| formula | space group | theory | result |
|---|---|---|---|
| CaGa3Pt | #63 | r²SCAN | plasma frequency ωp 4.23 eV; Fermi-surface rms average of vF 7.30 ×10⁵ m/s; resistivity–mean free path product (ρλ) 21.0 ×10⁻¹⁶ Ω m²; plasma frequency along the direction where it is lowest 3.86 eV; maximum plasma frequency 4.44 eV; product of resistivity and electron mean free path along the most favourable axis 19.3 ×10⁻¹⁶ Ω m² |
| ordered Hf0.5Zr0.5Sb0.5As0.5 | #164 | r²SCAN | average atomic basin volume of hafnium from Bader analysis 15.0 Å³; average atomic basin volume of zirconium from Bader analysis 15.2 Å³; average atomic basin volume of antimony from Bader analysis 31.9 Å³; average atomic basin volume of arsenic from Bader analysis 25.9 Å³ |
| Br6Rb2V | #71 | r2SCAN+U+rVV10 | bulk/shear modulus ratio 2.35; speed of longitudinal sound waves 2.59 km s⁻¹; shear sound velocity 1.35 km s⁻¹; average acoustic velocity 1.51 km s⁻¹; Debye temperature 143 K; minimal lattice thermal conductivity (k_min) 0.30 W/(m K) |
| Cs4La3PaSe8 | #166 | r2SCAN+rVV10 | average volume per atom 35.0 A^3/atom |